Q: What does rev-vdW-DF2 give for the reaction Rh(C2H4)2(Cp)* + H* → Rh(C2H4)2* + CpH* on Al/Rh-terminated RhAl(110) (remark: this method missed its lab check; the path may rise further; only an estimate, as no saddle converged)?
A: The activation barrier from the separately adsorbed reactants is 1.20 eV.